Calculated properties

Q: What does HSE06 + Boltzmann transport with a constant mean free path give for orthorhombic copper(II) sulfide in Cmcm, orthorhombic (relaxed using the r2SCAN functional, a the shortest axis and c the longest) (remark: the same calculation in r2SCAN missed its lab check; so anisotropic that a polycrystal's value can lie far from the mean)?
A: The Hall carrier concentration n_H at 295 K (from the magnitude of the mean R_H) is 1.31 ×10²² cm⁻³ and the Hall mobility at 295 K normalized to a 1 nm mean free path is 2.17 cm²/Vs.

Task: estimate the r2SCAN meta-GGA result for interstitial O in amorphous In-Ga-Zn-O with an In:Ga:Zn atomic ratio of 4:1:1 (at a site where it rests at charge 0 as a peroxide ion, with O bonded to Zn at 2.08 Å, In at 2.16 Å, and O bonded to In at 2.18 Å, In at 2.31 Å, Zn at 2.36 Å, Fermi level at the conduction band minimum, against ½O2) (remark: a learned potential made the glass; not checked against measurements, and a related check on crystals missed; a single hole may be bound too weakly; one site in one model).
Answer: formation energy in charge state -1 0.37 eV

Q: What does HSE06 on r2SCAN geometries give for an O atom (bonded to 1 In, 1 Ga and 1 Zn; 3.32 Å from the defect) at an O vacancy (charge +2; the missing O was bonded to 1 In, 1 Ga and 1 Zn; nearest metals In at 2.2 Å, Zn at 2.7 Å, Ga at 2.8 Å, Zn at 3.0 Å and Zn at 3.2 Å) in low-density amorphous InGaZnO4 (5.24 g/cm³) (remark: such values missed their lab check; a learned potential made the glass)?
A: The nuclear quadrupole coupling constant C_Q of ¹⁷O is 4.82 MHz.

Task: estimate the r2SCAN meta-GGA result for potassium interstitial migration in zinc-blende SiGe in F-43m, cubic (an ordered alloy, path: the lowest for long-range travel, charge +1) (remark: a rival form or path lies close; not checked against measurements).
Answer: migration volume (positive if pressure raises the barrier) 3.5 Å³, strain derivative of the migration barrier for biaxial strain in the (001) plane (tensile positive) -24 meV/%, (∂E_m/∂ε)_min over orientations, uniaxial stress along [110], tension positive -81 meV/% and maximum strain derivative of the migration barrier over orientations, uniaxial stress along [110] (tensile strain positive) 58 meV/%

Task: estimate the r2SCAN+rVV10 result for atomic F adsorbed on hydroxylated α-Al2O3(0001), with 15.3 bridging OH per nm² (areal density of adsorbates: 0.73 nm⁻²) (remark: at best metastable, as a reacted form is lower in r2SCAN+rVV10).
Answer: total Bader charge summed over the adsorbate atoms, net of nuclear charge -0.48 e, vacuum level shift upon adsorption 0.52 eV and absolute net spin population of the adsorbate from Hirshfeld analysis 0.48 μ_B

Q: What does rev-vdW-DF2 give for the OH/Ni(111) adsorption system?
A: The nearest surface Ni distance from adsorbate O is 1.96 Å and the O–H bond distance in the adsorbate is 0.97 Å.

Task: estimate the HSE06 hybrid DFT result for O vacancy with added N near the amorphous Al2O3/amorphous In3GaZn2O8 interface (5.2 Å from interface 1 on the amorphous Al2O3 side) (remark: one site in one model).
Answer: integrated spin density in charge state +1 0.00 μ_B, nearest-neighbour distance of the N atom (N–O), q = +1 1.537 Å and intrinsic atomic orbital charge, N atom, q = +1 -0.64 e

Q: What does r2SCAN on r2SCAN+rVV10 geometries give for a vacuum-separated HfO2 (100) slab containing 8 cation planes and constructed from the tetragonal structure (space group P42/nmc) (indexed in a 3.6 × 3.6 × 5.2 Å basis, double-sided H2O adsorption, 3 per side per 37 Å² cell) (remark: not checked against measurements)?
A: The parent bulk phase energy with the monoclinic (P21/c) bulk set to zero is 147.5 meV per cation.

Task: estimate the RPBE on r2SCAN geometries result for slip on (010) with slip vector [10-1] in titanium disilicide in Cmcm, orthorhombic (slip between atomic layers separated by 1.58 Å, b > c > a) (remark: not checked against measurements).
Answer: unstable stacking-fault energy, relaxed only along the normal 1598 mJ/m²

Task: estimate the transition-state theory on rev-vdW-DF2//r2SCAN+rVV10 result for the reaction Ru(EtCp)2 → C14H17Ru* + H* (by C-H scission, on the surface's metal atoms; Ru(EtCp)2 = bis(ethylcyclopentadienyl)ruthenium) at a full inhibitor layer of 3-hexyne (bound by hexyne → C6H9* + ½ H2; 2.8 per nm²), less one molecule per cell, on clean TiN(100) (lateral cell area 1.78 nm², under 10 Pa of gas) (remark: not checked against measurements; its electronic state is in doubt; with estimated vibrations).
Answer: k_B T² d ln k/dT for the reaction from the adsorbed state at 250 °C 1.73 eV, log10 of the rate constant from the adsorbed state in s⁻¹ at 250 °C -3.2, log10 of the rate constant of the reverse reaction in s⁻¹ at 250 °C 7.4 and lg of the reactive collision probability at the surface at 250 °C -13.9

Task: estimate the r2SCAN on r2SCAN+rVV10 geometries result for a wurtzite ZnO (10-10) slab model (space group P63mc, 6 cation layers, no substrate) (2×1 periodicity, 2 × (oxygen exchanged for NH) on each of the two faces per 34 Å² cell) (remark: not checked against measurements; unsure, as the film's gap is nearly or fully closed in r2SCAN+rVV10; sensitive to the arrangement of H).
Answer: size of the vacuum-level shift from one face to the other 0.00 eV

Q: What does rev-vdW-DF2//r2SCAN+rVV10 give for the reaction NH2* + Si(OH)(OtBu)3 → C12H27O4Si* + NH3 (Si(OH)(OtBu)3 = tris(tert-butoxy)(hydroxy)silane) on amorphous Si3N4, surface groups: 4.3 NH2/nm² + 4.3 NH/nm² (1.16 nm² supercell) (remark: not checked against measurements; its edge-sharing tetrahedra may be unusually reactive; one patch of a glass that a learned potential made; the gaseous product is hardly bound there; the slab has a lower form)?
A: The energy of the adsorbed products relative to the separated reactants is -1.31 eV.

Q: What does ωB97X-D3(BJ) give for gaseous GaMe2(Me-amd) (name: (N,N'-dimethylacetamidinato)dimethylgallium)?
A: The Ga Hirshfeld charge is 0.47 e, the net Hirshfeld charge of each methyl (CH3) ligand is -0.19 e and the Hirshfeld charge on the N,N'-dimethylacetamidinato ligand is -0.10 e.

Q: What does DFT-LDA give for t-phase HfO2 (P42/nmc) with 9.38% Pb (cation-site basis) and 4.69% compensating O vacancies (O-site basis) (stress-free, Hf29Pb3O61 SQS supercell, one configuration) (remark: not checked against measurements; the tetragonal cell is distorted, and is tetragonal only on average)?
A: The smallest pseudocubic lattice constant is 5.055 Å, the intermediate axis length of the pseudocubic unit cell is 5.057 Å and the longest cell edge in the pseudocubic setting is 5.108 Å.

Q: What does ωB97M(2)//PBE0-D3(BJ) give for the gas-phase reaction Sc(NEtMe)3 + NH3 → Sc(NH2)(NEtMe)2 + HNEtMe (remark: not checked against measurements)?
A: The molar enthalpy of reaction, Δ_rH_m, at 298 K is 2.7 kJ mol⁻¹.

Task: estimate the r2SCAN+rVV10 result for rutile TiO2 with 1 In for Ti and 1 F for O in 8 formula units (lowest arrangement found, stress-free, space group Cm) (remark: not checked against measurements).
Answer: average length of the bonds to titanium 1.943 Å, shortest nearest-neighbour bond length at Ti sites 1.795 Å, ECoN(Ti) 5.7, maximum titanium offset with respect to its site in the ideal structure 0.20 Å, average length of the bonds to indium 2.124 Å and shortest nearest-neighbour bond length at In sites 2.086 Å

Q: What does r2SCAN meta-GGA give for an O atom (bonded to 1 In, 1 Ga and 1 Zn at 1.81 to 2.15 Å) in a-InGaZnO (In:Ga:Zn = 2:2:1) (pristine, quenched model 3) (remark: such values missed their lab check; a learned potential made the glass)?
A: The nuclear quadrupole coupling constant C_Q of ¹⁷O is 5.92 MHz and the asymmetry parameter of the nuclear quadrupole interaction is 0.52.

Q: What does r2SCAN+rVV10 give for t-phase HfO2 (P42/nmc) with 3.12% Be (cation-site basis) and 1.56% compensating O vacancies (O-site basis) (epitaxial constraint: polar phase (111), biaxial strain 0%, orientation of lowest energy for this phase, 1 SQS, Hf31BeO63) (remark: the tetragonal cell is distorted, and is tetragonal only on average)?
A: The average QTAIM atomic charge of Be is 1.77 e, the average QTAIM atomic charge of Hf is 2.73 e and the average QTAIM atomic charge of O is -1.37 e.

Task: estimate the LAK on r2SCAN geometries result for an In atom (neighbours O at 2.04, 2.12, 2.13, 2.30, 2.36 and 2.38 Å; nearest metal Zn at 2.99 Å; 3.72 Å from the defect) at an O vacancy (charge +1; the missing O was bonded to 1 In and 3 Zn; nearest metals Zn at 1.9 Å, In at 1.9 Å, Zn at 2.3 Å, Zn at 2.5 Å and Zn at 3.5 Å) in amorphous In-Ga-Zn oxide (In:Ga:Zn = 1:1:2) (remark: not checked against measurements; a learned potential made the glass; the isotropic part lacks core polarization; this form is never the stable one in HSE06).
Answer: isotropic hyperfine interaction with the indium-115 nucleus 11.6 MHz, principal hyperfine parameter A_ii of ¹¹⁵In (smallest in magnitude) 10.1 MHz, A_mid(¹¹⁵In) (hyperfine principal value of intermediate magnitude) 10.7 MHz and largest-magnitude principal value of the ¹¹⁵In hyperfine tensor 14.0 MHz

Task: estimate the transition-state theory on PBEsol with r2SCAN+rVV10's prefactor result for a single Cu adatom on the Ru(0001) surface alloy with 25 at.% Pt in the outermost layer (remark: not checked against measurements; the added element's arrangement is assumed).
Answer: jump rate per path along the easiest diffusion direction at 25 °C 5.8e+08 s⁻¹, jump rate per path along the easiest diffusion direction at 100 °C 3e+09 s⁻¹, jump rate per path along the easiest diffusion direction at 250 °C 1.9e+10 s⁻¹ and jump rate per path along the easiest diffusion direction at 400 °C 5.2e+10 s⁻¹

Q: What does PBE0-D3(BJ)//ωB97X-D3(BJ) give for the gas-phase reaction Si(CH3)3(N(CH3)2) + Si(CH3)(OSiH3)3 → Si(CH3)4 + Si(OSiH3)3(N(CH3)2) (second reactant: a molecular model of a methyl; surface modeled: a low-k organosilicate) (remark: not checked against measurements)?
A: The H(products) − H(reactants) at 298 K is -8.7 kJ mol⁻¹.

Q: What does DFT-LDA give for indium-doped Hf0.5Zr0.5O2 in the polar Pca2_1 phase, In on 18.8% of cation sites with compensating V_O on 4.69% of O sites (cell and ions relaxed to zero stress, single Hf13Zr13In6O61 SQS cell, single-domain state, 1 along the long axis, 3 along P measured from the fluorite phase) (remark: not checked against measurements; the polar phase is strongly distorted; a more distorted form of the stress-free polar phase is lower)?
A: The elastic tensor component C11 is 354 GPa, the elastic tensor component C22 is 393 GPa, the elastic tensor component C33 is 366 GPa, the elastic tensor component C23 is 138 GPa, the elastic tensor component C13 is 114 GPa and the elastic tensor component C12 is 148 GPa.

Task: estimate the r2SCAN+rVV10 result for the reaction H(surface) + 1/2 Br2(g) → Br(surface) + 1/2 H2(g) on Si(111):H, one H on each top Si atom, after substituting Br for 0.9 H per nm² (1.15 nm² surface cell) (remark: this method missed its lab check on metals).
Answer: average ΔE of reaction over the coverage range from zero to the present coverage -1.49 eV

Task: estimate the HISS result for regular Hf-O bond near the a-HfO2/a-InGa3Zn2O8 interface (1.6 Å into the amorphous HfO2 from interface 2, total charge 0, reaction: Hf-O + HF → Hf-F + H-O) (remark: one path at one site in one model; a doubtful saddle; no saddle lies above both ends; more than one step, with one saddle converged; not checked against measurements).
Answer: backward barrier 1.22 eV